GGA-PBEsol gives NbTiSi4 in C2/m a density of electronic states g(E) within roughly 0.4 eV on either side of the Fermi level of 0.419 states/eV per atom.
LDA predicts that a neutral vacant K site (site 2 of 2) in Mn3K2S4 in P2/c (36 atoms per supercell) (remark: not the ground state) has a net μ_spin per cell of 59 μB and a highest spin moment of any atom of 4.492 μB.